Computed values

Al2CaF2O8Si2Sr in C2, monoclinic / DFT (r2SCAN) / electron effective mass m* 0.46 m₀